| formula | space group | functional | calculated bandgap energy [eV] |
|---|---|---|---|
| PbMg15Ge8Si8N32 | P1 | r2SCANh | 2.2 |